compound, space group, method, result
Ba2NF, I41/amd, r2SCAN meta-GGA, density 5.52 g/cm³; cohesive energy 4.36 eV/atom
Mo2Ga3B2, "Cmmm, no. 65", r2SCAN meta-GGA, density 8.26 g/cm³; energy above competing phases 177 meV/atom; cohesive energy 4.73 eV/atom; states at Fermi level 0.39 per eV per atom
(HF)3(NF3), "R3, no. 146", r2SCAN+D3, density 1.94 g/cm³; energy above competing phases 49 meV/atom
RuCuBe2, "P4/mmm, no. 123", GGA-PBEsol, density 7.49 g/cm³; states at Fermi level 0.44 per eV per atom
mixed-valence perovskite CsAuCl3, -, r2SCAN meta-GGA, density 4.74 g/cm³; energy above competing phases -21 meV/atom; cohesive energy 2.87 eV/atom
Pb2ThGe2O8, C2/m, r2SCAN+rVV10, density 8.08 g/cm³; cohesive energy 5.57 eV/atom
Sc2O2Se, P63/mmc, r2SCAN meta-GGA, density 4.66 g/cm³; energy above competing phases 0 meV/atom; cohesive energy 6.48 eV/atom
Pt3TlAs, "P4mm, no. 99", r2SCAN meta-GGA, density 15.18 g/cm³; energy above competing phases -34 meV/atom; cohesive energy 4.69 eV/atom; states at Fermi level 0.18 per eV per atom